Relaxed structures from a DFT study of these cases:
- the sublimation Al2(CH2SiMe3)4(OSiMe3)2(s) → Al2(CH2SiMe3)4(OSiMe3)2(g) (CH2SiMe3 has SMILES C[Si](C)(C)[CH2-]); molecular crystal, hypothetical packing copied from the In analogue
- the sublimation 1/2 Al2(CH2SiMe3)4(OSiMe3)2(s) → AlC11H31OSi3(g) (CH2SiMe3 has SMILES C[Si](C)(C)[CH2-]); molecular crystal, hypothetical packing copied from the In analogue
- solid Al2(CH2SiMe3)4(OSiMe3)2 (CH2SiMe3 has SMILES C[Si](C)(C)[CH2-]); molecular crystal, hypothetical packing copied from the In analogue
- gaseous Al2(CH2SiMe3)4(OSiMe3)2 (CH2SiMe3 has SMILES C[Si](C)(C)[CH2-]); hypothetical packing copied from the In analogue
- gaseous AlC11H31OSi3, the monomer of Al2(CH2SiMe3)4(OSiMe3)2 (CH2SiMe3 has SMILES C[Si](C)(C)[CH2-]); hypothetical packing copied from the In analogue

They can include metastable forms, forms that only their symmetry keeps from distorting, and reference structures, such as a clean host or a free molecule. Many lattices were held, and may come from another functional.

The crystal (AlC11H31OSi3), relaxed in rev-vdW-DF2 with the lattice free:
{"group": "P-1", "cell": {"a": 9.723, "b": 11.615, "c": 17.037, "alpha": 104.63, "beta": 94.3, "gamma": 93.92}, "sites": [["Al", "2i", 0.2112, 0.7604, 0.2066], ["Al", "2i", 0.2742, 0.6118, 0.3076], ["C", "2i", 0.0091, 0.5946, 0.7528], ["C", "2i", 0.0359, 0.688, 0.5604], ["C", "2i", 0.0722, 0.2829, 0.6042], ["C", "2i", 0.0906, 0.4182, 0.0825], ["C", "2i", 0.0941, 0.1301, 0.9146], ["C", "2i", 0.0999, 0.8962, 0.2442], ["C", "2i", 0.1268, 0.0832, 0.1438], ["C", "2i", 0.1276, 0.9342, 0.7628], ["C", "2i", 0.1439, 0.4353, 0.8519], ["C", "2i", 0.1669, 0.8899, 0.4967], ["C", "2i", 0.2171, 0.6257, 0.4178], ["C", "2i", 0.262, 0.8199, 0.9586], ["C", "2i", 0.2856, 0.7032, 0.1003], ["C", "2i", 0.3571, 0.3085, 0.3691], ["C", "2i", 0.3697, 0.2278, 0.7348], ["C", "2i", 0.3854, 0.4808, 0.2578], ["C", "2i", 0.3965, 0.5011, 0.5969], ["C", "2i", 0.4131, 0.7134, 0.7467], ["C", "2i", 0.463, 0.1636, 0.5627], ["C", "2i", 0.4716, 0.9983, 0.3244], ["C", "2i", 0.4864, 0.3177, 0.0176], ["C", "2i", 0.4915, 0.9264, 0.0957], ["H", "2i", 0.0114, 0.405, 0.4555], ["H", "2i", 0.0156, 0.3413, 0.0523], ["H", "2i", 0.0227, 0.8631, 0.28], ["H", "2i", 0.0248, 0.188, 0.9514], ["H", "2i", 0.0414, 0.2544, 0.4104], ["H", "2i", 0.0506, 0.2613, 0.6616], ["H", "2i", 0.0566, 0.5484, 0.6981], ["H", "2i", 0.0698, 0.1355, 0.1085], ["H", "2i", 0.0773, 0.8667, 0.7089], ["H", "2i", 0.0793, 0.6741, 0.7843], ["H", "2i", 0.0877, 0.3728, 0.2676], ["H", "2i", 0.0918, 0.9491, 0.5271], ["H", "2i", 0.1055, 0.4727, 0.039], ["H", "2i", 0.1234, 0.3745, 0.6196], ["H", "2i", 0.1248, 0.6947, 0.6061], ["H", "2i", 0.127, 0.3773, 0.893], ["H", "2i", 0.1468, 0.2222, 0.5748], ["H", "2i", 0.147, 0.0815, 0.9542], ["H", "2i", 0.1683, 0.9653, 0.2901], ["H", "2i", 0.1743, 0.1883, 0.8972], ["H", "2i", 0.1761, 0.5341, 0.4176], ["H", "2i", 0.184, 0.8776, 0.9869], ["H", "2i", 0.1864, 0.1471, 0.1964], ["H", "2i", 0.1878, 0.3829, 0.7979], ["H", "2i", 0.1882, 0.8877, 0.8005], ["H", "2i", 0.19, 0.3828, 0.0946], ["H", "2i", 0.1936, 0.658, 0.0584], ["H", "2i", 0.1963, 0.9207, 0.4436], ["H", "2i", 0.2013, 0.9931, 0.7412], ["H", "2i", 0.2017, 0.036, 0.1048], ["H", "2i", 0.2059, 0.7374, 0.9191], ["H", "2i", 0.2222, 0.5087, 0.884], ["H", "2i", 0.2599, 0.9012, 0.5402], ["H", "2i", 0.2683, 0.1752, 0.7175], ["H", "2i", 0.286, 0.2429, 0.323], ["H", "2i", 0.2937, 0.3681, 0.4095], ["H", "2i", 0.3137, 0.6438, 0.4596], ["H", "2i", 0.3145, 0.4136, 0.2121], ["H", "2i", 0.3161, 0.8656, 0.9189], ["H", "2i", 0.3249, 0.5505, 0.5672], ["H", "2i", 0.3329, 0.4387, 0.6215], ["H", "2i", 0.3407, 0.6655, 0.7771], ["H", "2i", 0.345, 0.6287, 0.1099], ["H", "2i", 0.3513, 0.7633, 0.7119], ["H", "2i", 0.3571, 0.3173, 0.7258], ["H", "2i", 0.3648, 0.1085, 0.5378], ["H", "2i", 0.3979, 0.2382, 0.8002], ["H", "2i", 0.3983, 0.0389, 0.3673], ["H", "2i", 0.4102, 0.3409, 0.9739], ["H", "2i", 0.4139, 0.2586, 0.4061], ["H", "2i", 0.4258, 0.996, 0.1243], ["H", "2i", 0.4281, 0.2743, 0.0571], ["H", "2i", 0.4286, 0.9462, 0.6587], ["H", "2i", 0.4333, 0.0865, 0.8563], ["H", "2i", 0.4336, 0.0041, 0.2631], ["H", "2i", 0.4486, 0.0382, 0.9469], ["H", "2i", 0.449, 0.255, 0.558], ["H", "2i", 0.453, 0.4473, 0.5489], ["H", "2i", 0.456, 0.8718, 0.4761], ["H", "2i", 0.4598, 0.516, 0.2214], ["H", "2i", 0.4606, 0.5976, 0.9438], ["H", "2i", 0.48, 0.7793, 0.795], ["O", "2i", 0.1333, 0.6204, 0.2287], ["O", "2i", 0.3435, 0.7576, 0.2922], ["Si", "2i", 0.0035, 0.9767, 0.178], ["Si", "2i", 0.0198, 0.5037, 0.177], ["Si", "2i", 0.0901, 0.7292, 0.4662], ["Si", "2i", 0.387, 0.7832, 0.0373], ["Si", "2i", 0.4813, 0.395, 0.3201], ["Si", "2i", 0.4947, 0.8417, 0.3294]]}

A free molecule (2 Al, 22 C, 62 H, 2 O and 6 Si atoms), relaxed in rev-vdW-DF2:
94
pbc="F F F"
H -3.543 -1.333 1.487
H -3.61 -3.056 1.049
H -3.259 -1.833 -0.196
H -1.435 -1.468 3.602
H 0.053 -2.422 3.363
H -1.524 -3.236 3.493
H -0.516 -3.708 -0.68
H -1.016 -4.681 0.718
H 0.572 -3.874 0.723
H -0.941 3.083 -2.454
H -0.468 4.662 -1.785
H -1.567 3.6 -0.872
H 1.974 2.203 -2.787
H 3.133 2.302 -1.435
H 2.525 3.787 -2.205
H 2.13 3.417 1.364
H 1.499 4.874 0.561
H 0.421 3.884 1.564
H -1.389 0.552 4.981
H -3.064 0.115 4.55
H -2.756 1.349 5.788
H -4.906 2.243 3.158
H -4.247 3.828 2.699
H -4.482 3.427 4.418
H -0.219 3.332 4.144
H -1.564 4.102 5.014
H -1.257 4.519 3.316
H 3.362 -0.468 5.11
H 4.879 -0.355 4.184
H 3.983 1.122 4.615
H 2.193 -2.01 1.287
H 2.345 -2.473 3.004
H 3.8 -2.265 2.007
H 3.318 0.869 0.39
H 4.839 0.425 1.199
H 4.014 1.937 1.634
H -1.235 -3.38 -2.809
H -2.79 -3.646 -3.62
H -2.756 -3.237 -1.895
H -4.383 0.284 -3.686
H -4.806 -1.411 -4.036
H -4.67 -0.854 -2.351
H -0.678 -1.284 -5.196
H -1.871 0.003 -5.476
H -2.298 -1.694 -5.801
H 1.029 0.251 -4.396
H 2.255 -0.417 -5.495
H 2.741 0.721 -4.225
H 4.487 -2.749 -2.621
H 4.777 -1.01 -2.848
H 4.635 -2.08 -4.264
H 0.467 -2.986 -4.134
H 1.699 -3.981 -3.326
H 1.984 -3.37 -4.972
H -2.008 2.485 1.114
H -2.726 0.934 1.495
H 1.32 1.742 3.257
H 0.709 0.182 3.778
H -2.224 0.421 -1.521
H -1.18 0.821 -2.874
H 2.559 -0.685 -1.011
H 1.757 -2.244 -1.039
O -0.467 -0.89 0.655
O 0.448 1.278 -0.178
C -3.081 -2.109 0.855
C -1.01 -2.346 3.092
C -0.481 -3.764 0.419
C -0.68 3.611 -1.525
C 2.244 2.771 -1.883
C 1.255 3.837 0.845
C -2.402 0.954 4.822
C -4.174 3.017 3.442
C -1.256 3.688 4.04
C 3.869 0.074 4.294
C 2.791 -1.864 2.2
C 3.849 0.884 1.354
C -2.277 -3.029 -2.864
C -4.232 -0.758 -3.359
C -1.746 -1.032 -5.114
C 2.065 -0.12 -4.45
C 4.239 -1.882 -3.254
C 1.55 -3.115 -3.991
C -1.935 1.637 1.826
C 1.179 0.696 2.915
C -1.479 -0.021 -2.215
C 1.767 -1.254 -1.539
Si -1.254 -2.271 1.239
Si 0.813 2.853 -0.685
Si -2.426 2.307 3.504
Si 2.885 -0.043 2.687
Si -2.397 -1.206 -3.352
Si 2.377 -1.574 -3.283
Al -0.192 0.756 1.502
Al 0.085 -0.348 -1.059

A free molecule (2 Al, 22 C, 62 H, 2 O and 6 Si atoms), relaxed in rev-vdW-DF2:
94
pbc="F F F"
H -2.845 2.76 0.664
H -2.715 3.346 2.339
H -2.862 1.603 2.014
H 1.209 3.977 0.645
H -0.155 4.861 1.371
H -0.323 4.159 -0.249
H 1.333 2.18 3.163
H -0.084 1.248 3.71
H -0.055 3.012 3.905
H -1.257 -3.604 -1.256
H -1.128 -3.717 -3.024
H -2.026 -2.367 -2.283
H 1.771 -4.099 -2.207
H 2.046 -3.232 -0.681
H 2.845 -2.679 -2.165
H 1.6 -0.54 -3.822
H 0.851 -1.95 -4.597
H -0.156 -0.562 -4.129
H -0.146 4.488 -2.644
H -1.821 4.742 -2.085
H -1.355 5.194 -3.738
H -4.153 3.098 -3.402
H -3.788 1.844 -4.608
H -3.562 3.562 -5.016
H 0.495 2.241 -4.742
H -0.651 3.069 -5.821
H -0.841 1.334 -5.493
H 5.788 2.626 -1.281
H 4.903 2.628 -2.826
H 4.53 3.848 -1.589
H 2.685 1.305 1.347
H 3.219 2.99 1.108
H 4.419 1.697 1.308
H 3.37 -0.843 -0.766
H 5.058 -0.3 -0.895
H 4.045 -0.398 -2.354
H -1.2 -0.86 4.195
H -2.786 -0.888 4.996
H -2.344 0.486 3.966
H -5.332 -1.456 1.612
H -5.381 -1.041 3.343
H -4.844 0.165 2.15
H -2.119 -3.777 3.27
H -3.552 -3.944 2.229
H -3.739 -3.499 3.942
H -0.757 -4.018 1.426
H 0.273 -5.363 1.959
H 0.661 -4.496 0.463
H 3.521 -3.767 1.356
H 3.229 -4.86 2.729
H 3.818 -3.203 3.015
H -0.226 -2.965 4.444
H 1.454 -2.676 4.951
H 0.878 -4.338 4.674
H -1.906 0.481 -2.629
H -2.291 1.706 -1.437
H 1.966 1.76 -2.903
H 1.627 3.042 -1.757
H -2.652 -0.525 0.38
H -2.224 -2.226 0.42
H 2.201 -1.172 1.358
H 1.331 -0.769 2.833
O -0.13 1.114 0.572
O 0.296 -0.783 -1.001
C -2.411 2.539 1.652
C 0.114 3.991 0.747
C 0.234 2.187 3.233
C -1.139 -3.012 -2.177
C 1.911 -3.099 -1.764
C 0.703 -1.179 -3.823
C -1.204 4.44 -2.948
C -3.457 2.818 -4.21
C -0.565 2.299 -5.036
C 4.799 2.79 -1.741
C 3.441 1.94 0.86
C 4.039 -0.137 -1.283
C -2.265 -0.608 4.064
C -4.809 -0.906 2.411
C -3.11 -3.352 3.048
C 0.286 -4.365 1.49
C 3.145 -3.814 2.392
C 0.814 -3.301 4.306
C -1.544 1.444 -2.213
C 1.832 1.954 -1.819
C -2.102 -1.279 0.98
C 1.277 -1.401 1.925
Si -0.543 2.434 1.551
Si 0.441 -2.008 -2.165
Si -1.681 2.724 -3.575
Si 3.492 1.645 -1.004
Si -3.033 -1.521 2.596
Si 1.368 -3.189 2.506
Al 0.161 1.066 -1.277
Al -0.208 -0.748 0.813

A free molecule (1 Al, 11 C, 31 H, 1 O and 3 Si atoms), relaxed in rev-vdW-DF2:
47
pbc="F F F"
H 0.407 0.682 3.754
H -0.029 2.375 4.09
H 1.183 2 2.842
H -2.558 -0.079 3.193
H -3.516 0.861 2.024
H -3.054 1.585 3.585
H -0.494 3.663 0.789
H -1.733 3.996 2.021
H -2.195 3.242 0.476
H 0.679 -1.969 2.469
H 2.113 -1.179 3.159
H 2.011 -2.955 3.117
H 4.873 -1.344 1.686
H 5.005 -2.217 0.142
H 4.739 -3.119 1.654
H 0.909 -3.528 -0.241
H 2.277 -4.478 0.38
H 2.448 -3.553 -1.129
H -2.55 -0.9 -4.704
H -2.416 0.81 -5.182
H -0.977 -0.238 -5.204
H -2.949 1.098 -0.912
H -3.851 0.038 -2.02
H -3.628 1.757 -2.424
H -0.237 2.351 -1.833
H -0.851 2.803 -3.432
H 0.575 1.752 -3.304
H 2.709 -0.473 -1.027
H 2.545 0.397 0.522
H 0.046 -1.456 -2.612
H -1.436 -1.695 -1.658
O -0.682 0.542 0.788
Al 0.259 -0.274 -0.373
C 0.232 1.665 3.288
C -2.708 0.927 2.771
C -1.414 3.272 1.253
C 1.777 -2.037 2.554
C 4.479 -2.196 1.11
C 2.006 -3.534 -0.119
C -1.903 -0.009 -4.652
C -3.139 0.878 -1.974
C -0.408 1.974 -2.856
C 2.176 -0.468 -0.058
C -0.675 -0.947 -1.948
Si -1.127 1.57 1.994
Si 2.617 -2.045 0.866
Si -1.535 0.454 -2.863

A free molecule (1 Al, 11 C, 31 H, 1 O and 3 Si atoms), relaxed in rev-vdW-DF2:
47
pbc="F F F"
H 2.745 -1.401 -0.54
H 4.364 -0.692 -0.335
H 3.172 0.107 -1.388
H 2.456 0.113 3.465
H 3.887 -0.708 2.8
H 2.267 -1.392 2.532
H 3.551 2.754 0.247
H 4.713 1.954 1.333
H 3.275 2.759 2.005
H -3.277 -2.969 3.173
H -1.599 -3.482 3.461
H -2.589 -4.322 2.243
H 0.612 -2.915 1.291
H 0.152 -2.186 -0.265
H -0.397 -3.825 0.143
H -4.034 -1.523 0.488
H -3.358 -2.908 -0.401
H -2.796 -1.261 -0.76
H -2.493 3.447 -3.235
H -1.752 2.403 -4.473
H -3.068 1.778 -3.451
H 1.105 2.867 -3.241
H 1.356 2.598 -1.495
H 0.366 3.968 -2.054
H 0.388 -0.322 -1.964
H -0.023 0 -3.66
H -1.262 -0.647 -2.565
H -0.689 -0.578 2.959
H -2.331 -0.03 2.527
H -2.677 1.523 -0.449
H -1.651 2.932 -0.126
O 1.087 0.928 0.754
Al -0.611 0.817 0.842
C 3.295 -0.45 -0.445
C 2.835 -0.45 2.597
C 3.642 2.149 1.164
C -2.363 -3.336 2.68
C -0.209 -2.822 0.561
C -3.108 -1.935 0.054
C -2.17 2.416 -3.453
C 0.622 2.914 -2.252
C -0.41 0.05 -2.629
C -1.39 -0.441 2.115
C -1.628 1.873 -0.447
Si 2.669 0.552 1.015
Si -1.766 -2.124 1.367
Si -0.908 1.819 -2.186
